hybrid DFT (HSE06) predicts that a dangling bond on an In atom bonded to two P and one O, close to the interface of In-terminated InP(001) with Al<sub>2</sub>O<sub>3</sub> (0.4 Å into the InP from interface 2, the lower cation-terminated (001) face of InP against Al2O3, total charge +1, reaction: In-H + H in a bond of the channel → bare In + H2) (remark: one path at one site in one model; the bonds that change differ from those named; not checked against measurements) has a saddle-point energy referenced to the lone neutral dangling bond, a free H<sub>2</sub> molecule and a hole at the InP VBM of -0.02 eV.